Simulation summary

Calculations on a neutral Ga vacancy (VGa) in 2H-CuGaO2 [P6_3/mmc] (in-plane strain: -1% biaxial, plane: (0001), cell size: 32 atoms, μ_i = μ_i(pure element)) with PET-OMat-S (machine-learned potential) yield a defect formation enthalpy ΔH_f of 6.40 eV. With DFT (PBE), we obtain for a neutral Ge interstitial in ilmenite-type ZnGeO3 [R-3] (40-atom cell, from the pure elements) a defect formation enthalpy ΔH_f of 5.54 eV.